{"compound": "α-cristobalite SiO2(101) with 4.9 single silanols per nm²", "system": "reaction O-Si(SiCl3)Cl2* + H2O + NH3 → O-Si(SiCl3)Cl(OH)* + NH3·HCl (co-reactant's ligand exchange; following O-H* + Si2Cl6 → O-Si(SiCl3)Cl2* + HCl; the grafted Si is bonded to one O of the surface; SiCl3 = trichlorosilyl), 1.63 nm² cell", "method": "HSE06-D3(BJ)//r2SCAN+rVV10", "calculated thin-slab Eg including surface states prior to reaction [eV]": 6.80, "E_HOMO (slab, vs. vacuum, before reaction) [eV]": -8.32, "energy of the slab's lowest unoccupied state relative to the vacuum level before reaction [eV]": -1.52, "calculated band gap of the thin slab at the transition state (surface states included) [eV]": 6.20}
{"compound": "β-Si3N4(0001) with 6.0 NH2 and 6.0 NH per nm²", "system": "etch step (*N)SiF3 + HF(g) + MeOH(g) → *NH + CH3OH(g) + SiF4(g) (HF breaking the last Si-N back bond, with MeOH as the proton's relay; once the site has reacted with 2 HF; the site also has a dative bond), 1.50 nm² cell", "method": "HSE06-D3(BJ)//r2SCAN+rVV10", "remark": "the reference surface relaxed to a lower form", "calculated Eg of the thin slab before reaction, surface states included [eV]": 4.60, "HOMO level of the slab before the etch step (E_vac = 0) [eV]": -5.58, "slab LUMO energy vs. vacuum before the reaction step [eV]": -0.98, "calculated post-step slab gap (thin slab, incl. surface states, free of gaseous products) [eV]": 4.17, "slab HOMO energy vs. vacuum after reaction, with any gas-phase product removed [eV]": -4.90, "E_LUMO of the reacted slab (E_vac = 0, any gas product removed) [eV]": -0.73}